DFT results

r2SCAN on HSE06 geometries gives Cl on O's site next to interstitial H in monoclinic ZrO2 in P21/c (charge -1, spin 1/2, on the O site with 3 Zr at a mean 2.09 Å, about C1 symmetry, nucleus: O with 4 Zr at 2.14 to 2.23 Å, 2.17 Å from the atom with the most spin) (remark: in a test radical the isotropic part was over 25% off the all-electron value) an isotropic ¹⁷O hyperfine coupling a of -1.46 MHz and an axial ¹⁷O hyperfine coupling b (A∥ = a + 2b) of -2.63 MHz.
harmonic transition-state theory on optB88-vdW//rev-vdW-DF2 gives the reaction Ru(CH2CHCHCH2)(PhEt)* → Ru(cyclo[C(CH2CH2)CHCHCHCHCH])(CH2CHCHCH2)* + H* on Ru(10-15) precovered with 5.9 NH per nm² (1.69 nm² cell, PhEt: ethylbenzene) (remark: the same calculation in rev-vdW-DF2 missed its lab check on clean surfaces' barriers; the barrier may be far too high, as the path may not begin at the reactant's lowest pose; the layer rearranges into a higher form than its reference, and a lower one may exist; the search may have missed a lower arrangement of the layer; may be too fast, as any rise to the separated fragments isn't counted) a log10 of the reaction probability per collision from the gas (300 °C, if the layer doesn't block it) of 0.0.
harmonic transition-state theory on rev-vdW-DF2 gives the reaction Rh(EtCp)(chd)* → Rh(cyclo[C(CHCH3)CHCHCHCH])(chd)* + H* on Rh(111) precovered with 5.7 NH per nm² (1.57 nm² cell, chd: 1,3-cyclohexadiene) (remark: this method missed its lab check on clean surfaces' barriers; the barrier may be too high, as the path starts above the reactants' lowest state; may be too fast, as any rise to the separated fragments isn't counted) a log10 of the forward rate constant in s⁻¹ (200 °C) of 1.9, a log10 of the forward rate constant in s⁻¹ (300 °C) of 3.9 and a log10 of the forward rate constant in s⁻¹ (400 °C) of 5.3.
optB88-vdW//rev-vdW-DF2 predicts that SiH2CH3/PtSi(011) (b < a < c setting, Si-terminated) with 5.1 F/nm² preadsorbed (supercell area of 1.58 nm²) (remark: the same calculation in rev-vdW-DF2 missed its lab check on clean surfaces) has a formation energy (against CH4(g), SiH4(g) and H2(g)) of -0.26 eV and a change in adsorption energy from the clean surface (positive if weaker) of 0.54 eV.
HSE06 at r2SCAN's lattice predicts that Fe on Ga's site next to interstitial N in wurtzite GaN in P63mc (charge 0, Cs symmetry, local vibrational mode: the highest of 4, mainly a stretch of N-N) has a harmonic wavenumber of 1351 cm-1.
B3LYP-D4/C-PCM predicts that the second transition state in the aqueous cleavage of the Ge-O bond of Ge(GeH3)(OH)2-OGeH3 (a cluster model of germanium's native oxide) by F⁻ (3 further explicit waters, etchant at 1 mol/L, associative path; at this point: Ge-O breaks) has a Ge-O distance (bond to the leaving group) of 2.771 Å and a magnitude of the imaginary frequency of 70 cm-1.
r2SCAN+rVV10 predicts that the etch step (*Si)(*SiH)Si(OH)2 + H2O(g) + H2O(g) → (*Si)Si(OH)3 + *SiH2 + H2O(g) (H2O breaking the Si-Si chain bond, with a second H2O as the proton's relay; once the site has reacted with 1 H2O) on Si(110) surface with each topmost Si atom bonded to one H atom (cell area 1.25 nm²) has a Si-O distance at the transition state (a bond that the reaction forms) of 1.71 Å, a O-H distance at the transition state (a bond that the reaction forms) of 1.07 Å, a Si-H distance at the transition state (a bond that the reaction forms) of 2.00 Å, a O-H distance at the transition state (a bond that the reaction breaks, shorter of two) of 1.09 Å, a O-H distance at the transition state (a bond that the reaction breaks, longer of two) of 1.40 Å and a Si-Si distance at the transition state (a bond that the reaction breaks) of 3.12 Å.
harmonic transition-state theory on r2SCAN+rVV10//rev-vdW-DF2 gives the reaction Hf(CH3O)(MeCp)2(CH3)* → Hf(MeCp)2(CH3)* + CH3O* on Si-terminated HfSi(210) (axes b < c < a) (remark: the same calculation in rev-vdW-DF2 missed its lab check on barriers; DFT didn't follow the whole path) a log10 of the forward rate constant in s⁻¹ (200 °C) of 8.6, a log10 of the forward rate constant in s⁻¹ (300 °C) of 9.3, a log10 of the forward rate constant in s⁻¹ (400 °C) of 9.7, a log10 of the backward rate constant in s⁻¹ (300 °C, per site at unit coverages) of 5.9 and a log10 of the reaction probability per collision from the gas (300 °C) of 0.0.